{"formula": "substitutional fluorine impurity (F_O) in an amorphous oxide of Ga and Zn in the atomic ratio 5:1", "xc": "HISS", "remark": "a learned potential made the glass; not checked against measurements", "standard deviation over sites of the Fermi level, counted upwards from the conduction band minimum, at which the ion takes two electrons and parts into a neutral O vacancy and a distant ion (charge +1) [eV]": 0.31}
{"formula": "hydroxylated monoclinic HfO2(001), with 7.6 bridging OH per nm²", "case": "O atom (bonded to C, and to Hf of the surface) of intact adsorbed acetylacetone (enol), coverage 0.95 per nm²", "xc": "PBEsol ΔSCF on r2SCAN+rVV10 geometries", "remark": "its lab check passed, but had no case like this; at best metastable, as a reacted form is lower", "O 1s core ionization energy (relative to the vacuum level of the surface with no adsorbate, calibrated using one experimental peak) [eV]": 536.96, "binding energy offset of the oxygen 1s photoemission peak from the substrate's own peak [eV]": 1.56}
{"formula": "non-crystalline Al₃O₃N", "case": "one Kr atom, at one cell's bottleneck, in a ring of 5 Al, 3 N and 2 O atoms, centred 1.85 Å from the nearest atom of the undisturbed glass, closest contact Kr to Al 2.33 Å", "xc": "r2SCAN+rVV10", "remark": "a learned potential made the glass; bonds of the glass change; a lower path may be missing", "length of the activated jump [Å]": 3.7, "maximum net displacement of a glass atom in the jump over the barrier [Å]": 1.1, "single-jump Ea from the less stable side (coarser settings) [eV]": 0.72, "ETS − E(deeper site) for that single hop at coarser settings [eV]": 3.32}
{"formula": "N₂O* → NO* + N* on Cp-precovered Rh(111) (1.9 Cp/nm²)", "case": "1.57 nm² cell", "xc": "rev-vdW-DF2", "N–N separation in the transition state of the bond undergoing scission [Å]": 1.74, "absolute value of the transition-state imaginary frequency, frozen slab [cm-1]": 61, "Bader charge on the adsorbate in the transition state (net) [e]": -0.76, "ZPVE correction to the forward barrier height [eV]": -0.03}
{"formula": "reaction Al(CH3CH(CH2)CH3)2(Cp)* → Al(CH3CH(CH2)CH3)(Cp)* + CH3CH(CH2)CH3* on Al/Cu-terminated η2-CuAl(001) (axes b < c < a)", "xc": "harmonic transition-state theory on optB88-vdW//rev-vdW-DF2", "remark": "the same calculation in rev-vdW-DF2 missed its lab check on barriers", "log10(k_rev/s⁻¹) at 300 °C, per site at unit coverages": 8.7, "log10 of the reactive sticking coefficient at 300 °C": 0.0}
{"formula": "gas-phase oxidative addition of SiH₂Cl₂ at Ru(cod)(CO)₂ to form RuH(SiHCl₂)(cod)(CO)₂", "case": "cod: 1,5-cyclooctadiene", "xc": "PW6B95-D3(BJ)//ωB97X-D3(BJ)", "remark": "the same calculation in ωB97M-V missed its lab check on activation energies", "activation enthalpy at 298 K relative to the separated reactants on the singlet surface [kJ mol⁻¹]": -24.5}
{"formula": "decomposition of surface-bound CH₃CHCH₂ to surface-bound CH₂CHCH₂ and hydrogen adatom on Ir(100)", "xc": "harmonic transition-state theory on RPBE//rev-vdW-DF2", "log10 k_fwd (s⁻¹) at 200 °C": 8.5, "log10 k_fwd (s⁻¹) at 300 °C": 9.2, "log10 k_fwd (s⁻¹) at 400 °C": 9.6, "log10(k_rev/s⁻¹) at 300 °C, per site at unit coverages": 5.5, "log10 of the reactive sticking coefficient at 300 °C": -2.6}
{"formula": "the gas-phase protolysis Ti(CH3CH(CH3)O)4 + N2H4 → Ti(CH3CH(CH3)O)3(NH2NH) + CH3CH(CH3)OH", "xc": "ωB97M-V//ωB97X-D3(BJ)", "remark": "this method missed its lab check on transition metals' reaction enthalpies", "reaction enthalpy ΔHr (298 K) [kJ mol⁻¹]": 44.4, "Gibbs free energy of reaction at 100 °C and 1 bar [kJ mol⁻¹]": 39.5, "Gibbs free energy of reaction at 200 °C and 1 bar [kJ mol⁻¹]": 36.7, "Gibbs free energy of reaction at 300 °C and 1 bar [kJ mol⁻¹]": 33.7, "Gibbs free energy of reaction at 400 °C and 1 bar [kJ mol⁻¹]": 30.3}
{"formula": "reaction Sc(cyclo[C(CH2)CHCHCHCH])(MeCp)* → Sc(MeCp)* + cyclo[C(CH2)CHCHCHCH]* on Sc/Si-terminated ScSi(010) (axes c < a < b)", "xc": "harmonic transition-state theory on r2SCAN+rVV10//rev-vdW-DF2", "remark": "the same calculation in rev-vdW-DF2 missed its lab check on barriers; DFT didn't follow the whole path", "log10 k_fwd (s⁻¹) at 200 °C": -3.7, "log10 k_fwd (s⁻¹) at 300 °C": -0.6, "log10 k_fwd (s⁻¹) at 400 °C": 1.6, "log10(k_rev/s⁻¹) at 300 °C, per site at unit coverages": 5.0}
{"formula": "amorphous In₂O₃ (a-In₂O₃)", "case": "O atom (neighbours In at 2.11 Å (which has 5 O), In at 2.14 Å (5 O), In at 2.33 Å (6 O), In at 2.39 Å (6 O); 2.53 Å from the defect) at an O vacancy (charge +2; the missing O was bonded to 3 In; nearest metals In at 2.3 Å, In at 2.3 Å, In at 2.6 Å, In at 3.0 Å and In at 3.5 Å), 1 eV broadening, energy scale calibrated to ZnO's measured peak", "xc": "r2SCAN with half a core hole", "remark": "such values missed their lab check; a learned potential made the glass; includes a lasting rearrangement of the glass", "oxygen K-edge photoabsorption onset (defined by σ reaching 0.25 Mb) [eV]": 530.57, "centroid energy of the O K-edge absorption spectrum between 528 and 548 eV [eV]": 538.28, "location of the 1st of 3 maxima in the O K-edge absorption cross-section [eV]": 534.0, "O K-edge NEXAFS peak energy (2nd peak out of 3) [eV]": 538.9, "O K-edge absorption peak energy (3rd of 3 peaks) [eV]": 542.1}
{"formula": "solid Gd(thd)3(C7H10N2) (C7H10N2 has SMILES CN(C)c1ccncc1)", "case": "molecular crystal, space group P21, 2 formula units per primitive cell, hypothetical packing copied from the Tb analogue", "xc": "rev-vdW-DF2", "remark": "this method missed its lab check on differences between like compounds; this functional's sublimation energies depend on the pseudopotentials", "sublimation energy excluding zero-point and thermal contributions [kJ mol⁻¹]": 219.0, "latent heat of sublimation at 298 K, estimated by subtracting 2RT from the static energy [kJ mol⁻¹]": 214.0, "E_coh (relative to isolated molecules at the in-crystal geometry) [kJ mol⁻¹]": 240.6, "monomer relaxation energy E(optimized) − E(crystal geometry) [kJ mol⁻¹]": -21.6}
{"formula": "pristine (110) face of RuAl", "case": "ordered monolayer of the phosphonic acid C6H6F9O3P (R-PO(OH)2 → RPO3H* + ½ H2, R = 1H,1H,2H,2H-perfluorohexyl)", "xc": "optB88-vdW on rev-vdW-DF2 geometries", "remark": "not checked against measurements; r2SCAN+rVV10's magnetism here may be an artefact; a small difference, which magnifies errors", "ΔE_rxn per additional molecule for a coverage change from 2.28 to 2.66 nm⁻² (exothermic if negative) [eV]": -2.5, "ΔE_rxn per additional molecule for a coverage change from 2.66 to 3.19 nm⁻² (exothermic if negative) [eV]": -3.2}